DFT results

According to r²SCAN+U, Mn2O3F (#38) (temp. 300 K) has a κL ∥ a (within one 100 nm grain) of 27 W m⁻¹ K⁻¹, a single-grain lattice thermal conductivity κl (b axis, 100 nm grain) of 16 W m⁻¹ K⁻¹ and a c-axis lattice thermal conductivity of a single 100 nm grain of 4.0 W m⁻¹ K⁻¹.